{"formula": "CoCu2Al", "sg": "C2/m, #12", "case": "(0 1 0) slab, 8.1 Å slab", "xc": "r2SCAN", "work function [eV]": 4.03}
{"formula": "TaMo3Se8", "sg": "P-6m2, #187", "case": "Bi(Se) defect (site 3 of 4), with 3.12% bismuth", "xc": "r2SCAN+D3(BJ)", "density of states within about 0.4 eV of the Fermi level [states/eV per atom]": 0.287}